First-principles data

crystal & space group & functional & opposite-spin valence band edge below the VBM [eV] & fully spin-polarised energy range at the bottom of the conduction band [eV] \\
\hline
FeGa$_2$SnO$_6$ & P1, triclinic & r²SCAN+U & 1.10 & 0.13 \\
Ra$_2$AmS$_6$ & P4$_2$/nmc, tetragonal & r²SCAN+rVV10 & 0.16 & 1.37 \\
Am(BH$_4$)$_2$ & Fdd2, orthorhombic & r²SCAN & 4.48 & 0.64 \\
KSrUCl$_6$ & P-31c, trigonal & r²SCAN+U & 3.29 & 0.39 \\
NaPb2NpBr8 & P2/m & r²SCAN+U & 0.82 & 0.15 \\
matlockite-type CeOBr & - & r²SCAN+rVV10 & 3.00 & 0.53 \\
Rb$_2$YPuS$_4$ & P2/m, monoclinic & r²SCAN+rVV10 & 1.66 & 0.64 \\
LaBiMn$_2$O$_6$ & Pmc2$_1$, orthorhombic & r²SCAN+U & 1.29 & 2.24 \\
K$_2$CrSnBr$_6$ & P2$_1$/c, monoclinic & r²SCAN+U+rVV10 & 1.34 & 1.58 \\
ordered EuI$_{0.5}$Br$_{1.5}$ & P6$_3$mc, hexagonal & r²SCAN+rVV10 & 3.03 & 0.57 \\
RbBiMnCl$_6$ & P-31c, trigonal & r²SCAN+U+rVV10 & 0.37 & 0.07 \\
Pa(HPO3)2 & P-3m1 & r²SCAN+rVV10 & 3.70 & 0.32 \\